{"compound": "bixbyite indium sesquioxide", "space_group": "Ia-3", "system": "nitrogen in an interstitial position (N_i), charge +2, spin 1/2, about C1 symmetry, nucleus: In with 5 O at 2.09 to 2.23 Å and 1 N at 2.29 Å, 2.29 Å from the atom with the most spin", "method": "HSE", "remark": "the isotropic part lacks core polarization", "isotropic hyperfine coupling constant a_iso for ¹¹⁵In [MHz]": 27.1, "b(¹¹⁵In) (A∥ = a + 2b) [MHz]": 2.72}